Simulation summary

* CH3C(C)C(C)CH3 adsorbed on Ru(0001): optB88-vdW//rev-vdW-DF2 (remark: the same calculation in rev-vdW-DF2 missed its lab check) formation energy relative to CH$_4$(g) and H$_2$(g) 4.30 eV
* a Ga vacancy near the interface of Al2O3 on GaN(0001), 1.6 Å into the GaN from interface 2, the N face, (000-1), of GaN against Al2O3, at a site bonded to 4 N, Fermi level at the VBM of GaN, against α-Ga: r2SCAN (remark: one site in one model; the defect moves or rebonds away from this site; not converged with the cell's size; not checked against measurements) ΔH$_f$ (q = +4) 5.41 eV
* cyclic adsorbate cyclo[CH(O)CH$_2$CHCHCHCH] on a Mo(110) slab: rev-vdW-DF2 (remark: this method missed its lab check) E$_f$ [H$_2$O(g)/CH$_4$(g)/H$_2$(g) reference] 3.51 eV
* O vacancy holding two H in amorphous In-Ga-Zn oxide (In:Ga:Zn = 5:1:6), mean over sites, Fermi level at the conduction band minimum, against ½O$_2$ and ½H$_2$: DD-PBE0 (remark: a learned potential made the glass; not checked against measurements; some of its traps are shallow in r2SCAN, and may ionise in a larger cell) charged-state formation energy (q = 0) 3.37 eV
* amorphous InGaZnO$_4$ (quenching rate = 270 K/ps) with one O atom replaced by F, host O site with Ga/Zn/Zn/In neighbours originally at 1.84/1.98/2.15/2.20 Å, E$_F$ at CB minimum, w.r.t. ½F$_2$ and ½O$_2$: HSE06 (remark: a learned potential made the glass; not checked against measurements; one site in one model) charged-state formation energy (q = +1) -0.35 eV, charged-state formation energy (q = -1) 0.45 eV
* Co(PF$_3$)$_4$ adsorbate on the Co/Si-terminated CoSi(100) slab with a pre-existing Si adlayer of 12.8 atoms nm⁻², in-plane cell area 1.56 nm²: rev-vdW-DF2 (remark: this method missed its lab check on clean surfaces) formation energy ΔE$_f$ with respect to solid cobalt and gaseous HF, PH$_3$ and H$_2$ -8.78 eV
* CH$_3$NC(CH$_3$)O/Rh(111) adsorption system: RPBE//rev-vdW-DF2 (remark: the same calculation in rev-vdW-DF2 missed its lab check) formation energy ΔE$_f$ with respect to gaseous CH$_4$, NH$_3$, H$_2$O and H$_2$ 3.76 eV
* N on O's site in amorphous In-Ga-Zn oxide (In:Ga:Zn = 1:3:2), at an O site originally bonded to Ga at 1.86 Å, Ga at 1.87 Å, Ga at 2.19 Å, In at 2.30 Å, Fermi level at the conduction band minimum, against ½N2 and ½O2: r2SCAN (remark: a learned potential made the glass; not checked against measurements, and a related check on crystals missed; one site in one model) charged-state formation energy (q = -1) 3.88 eV
* CH3C(C)C(C)CH3 adsorbed on Ru/Si-terminated CsCl-type RuSi(110): r²SCAN+rVV10//rev-vdW-DF2 (remark: the same calculation in rev-vdW-DF2 missed its lab check) formation energy relative to CH$_4$(g) and H$_2$(g) 6.86 eV
* TiHN on the N/Ti-terminated (100) surface of TiN: optB88-vdW//rev-vdW-DF2 (remark: the same calculation in rev-vdW-DF2 missed its lab check) formation energy referenced to solid Ti and gas-phase NH$_3$ and H$_2$ 0.04 eV
* CH$_2$NH$_2$/C49-TiSi$_2$(021) (Si-terminated, a < c < b): optB88-vdW//rev-vdW-DF2 (remark: the same calculation in rev-vdW-DF2 missed its lab check) E$_f$ [CH$_4$(g)/NH$_3$(g)/H$_2$(g) reference] 0.00 eV
* F on O's site in amorphous Ga-Zn oxide (Ga:Zn = 1:1), at an O site originally bonded to Ga at 1.92 Å, Ga at 1.96 Å, Zn at 2.00 Å, Zn at 2.21 Å, Fermi level at the conduction band minimum, against ½F2 and ½O2: HISS (remark: a learned potential made the glass; not checked against measurements; one site in one model; the ion has left its site, so it's more like an interstitial near a neutral vacancy) charged-state formation energy (q = -1) 0.56 eV
* SiH3SiH adsorbed on Si-terminated MnP-type RhSi(011) (axes b < a < c): rev-vdW-DF2 (remark: this method missed its lab check; some starts fell apart, so it may be short-lived) formation energy relative to SiH$_4$(g) and H$_2$(g) -1.37 eV
* F_O defect in a-In-Zn-O (In/Zn = 2/1), mean over sites, Fermi level at the conduction band minimum, against ½F$_2$ and ½O$_2$: HSE06 (remark: a learned potential made the glass; not checked against measurements; some sites trap no further electrons) charged-state formation energy (q = +1) -1.59 eV
* CH$_3$CH$_2$CH$_2$C on Si-terminated TiSi(210) (b < c < a setting): rev-vdW-DF2 (remark: this method missed its lab check) formation energy relative to CH$_4$(g) and H$_2$(g) 2.74 eV
* F_O defect in amorphous Ga$_2$O$_3$, on a threefold O site with Ga neighbors at 1.79, 1.86 and 1.98 Å in the pristine host, Fermi energy at the conduction band edge, with respect to ½F$_2$ and ½O$_2$: r2SCAN (remark: a learned potential made the glass; not checked against measurements; one site in one model; the ion has left its site, so it's more like an interstitial near a neutral vacancy) charged-state formation energy (q = -1) 0.79 eV
* F_O defect in a-In-Ga-O (In/Ga = 2/1), O position with first-shell Ga at 1.87, 1.92 Å and In at 2.24 Å in the undefected host, E$_F$ at the CB minimum, (1/2)F$_2$ and (1/2)O$_2$ as energy references: DD-PBE0 (remark: a learned potential made the glass; not checked against measurements; one site in one model; may include the glass's own relaxation; includes a lasting rearrangement of the glass) charged-state formation energy (q = -1) -0.30 eV
* O vacancy near an interface of the Hf$_{0.5}$Zr$_{0.5}$O$_2$/SiO$_2$/Si(001) stack, 0.8 Å into the amorphous SiO2 from interface 3, the second interface of SiO2 with Hf0.5Zr0.5O2, at a site bonded to 1 Hf + 1 Si + 1 Zr, Fermi level at the VBM of Si, against O2 molecules: HISS (remark: one site in one model; not checked against measurements) ΔH$_f$ (q = +1) 6.07 eV
* Cl on O's site in amorphous In-Ga-Zn oxide (In:Ga:Zn = 2:2:1), at an O site originally bonded to Ga at 1.86 Å, In at 2.09 Å, In at 2.23 Å, Fermi level at the conduction band minimum, against ½Cl2 and ½O2: DD-PBE0 (remark: a learned potential made the glass; not checked against measurements; one site in one model; the ion has left its site, so it's more like an interstitial near a neutral vacancy) charged-state formation energy (q = -1) 1.70 eV
* CHCHCHC adsorbed on Ir(211): RPBE//rev-vdW-DF2 (remark: the same calculation in rev-vdW-DF2 missed its lab check) formation energy relative to CH$_4$(g) and H$_2$(g) 4.49 eV
* CHNH2 adsorbed on Mo/N-terminated β-Mo2N(001): optB88-vdW//rev-vdW-DF2 (remark: the same calculation in rev-vdW-DF2 missed its lab check) E$_f$ [CH$_4$(g)/NH$_3$(g)/H$_2$(g) reference] 0.50 eV
* SiF$_2$CH$_3$ adsorbate on a Mo/Si-terminated (110) slab of tetragonal MoSi$_2$: r²SCAN+rVV10//rev-vdW-DF2 (remark: the same calculation in rev-vdW-DF2 missed its lab check) formation energy ΔE$_f$ with respect to gaseous CH$_4$, SiH$_4$, HF and H$_2$ -3.41 eV
* Al(CH$_2$CHCH$_2$)Cl on the Al/Ni-terminated (110) surface of NiAl: optB88-vdW//rev-vdW-DF2 (remark: the same calculation in rev-vdW-DF2 missed its lab check) formation energy ΔE$_f$ with respect to solid aluminum and gaseous CH$_4$, HCl and H$_2$ 0.50 eV
* interstitial oxygen in amorphous indium gallium oxide (In:Ga = 1:1), at a site where it rests at charge 0 as a peroxide ion, with O bonded to Ga at 1.93 Å, and O bonded to Ga at 1.87 Å, Ga at 1.91 Å, Fermi level at the conduction band minimum, against ½O2: HSE06 (remark: a learned potential made the glass; not checked against measurements, and a related check on crystals missed; a single hole may be bound too weakly; one site in one model) charged-state formation energy (q = -1) 0.57 eV
* SiCl$_3$/Cu(111) adsorption system: rev-vdW-DF2 (remark: this method missed its lab check) E$_f$ [HCl(g)/SiH$_4$(g)/H$_2$(g) reference] -3.12 eV
* interstitial O in amorphous In-Ga-Zn oxide (In:Ga:Zn = 3:1:1), at a site where it rests at charge 0 as a peroxide ion, with O bonded to Zn at 1.96 Å, In at 2.22 Å, In at 2.26 Å, and O bonded to Ga at 2.03 Å, Zn at 2.05 Å, In at 2.59 Å, Fermi level at the conduction band minimum, against ½O2: HSE06 (relaxed in HSE06) (remark: a learned potential made the glass; not checked against measurements, and a related check on crystals missed; one site in one model; a lower form of another sort isn't counted) charged-state formation energy (q = -1) 0.39 eV
* O interstitial in 3:1:2 (In:Ga:Zn) amorphous In-Ga-Zn oxide, at a site where it rests at charge 0 as a peroxide ion, with O bonded to Zn at 2.02 Å, and O bonded to Zn at 1.93 Å, Ga at 1.98 Å, In at 2.39 Å, Fermi level at the conduction band minimum, against ½O2: DD-PBE0 (remark: a learned potential made the glass; not checked against measurements, and a related check on crystals missed; one site in one model) charged-state formation energy (q = 0) 1.39 eV, charged-state formation energy (q = -2) -0.93 eV
* Hf(N(CH$_3$)$_2$)2 adspecies on the (100) surface of Hf/N-terminated HfN: RPBE//rev-vdW-DF2 (remark: the same calculation in rev-vdW-DF2 missed its lab check; the program warned about an electronic state) formation energy ΔE$_f$ with respect to solid hafnium and gaseous CH$_4$, NH$_3$ and H$_2$ 3.84 eV
* Ir(CH$_3$)F$_5$ on the Al/Ir-terminated (110) surface of IrAl: rev-vdW-DF2 (remark: this method missed its lab check) formation energy ΔE$_f$ with respect to solid iridium and gaseous CH$_4$, HF and H$_2$ 2.03 eV